Simulation summary

We ran r2SCAN+rVV10 on Mg3HgSe4 [P-43m] (gap: HSE06, wavelength: 589, thickness: 500) and found that its theoretical Kane energy at the minimum direct band gap is 9.13 eV.
We ran HSE06 on Li2HfP2 [P-4m2] and found that its theoretical min. direct gap is 1.72 eV and its theoretical E_gap with SO coupling is 1.03 eV.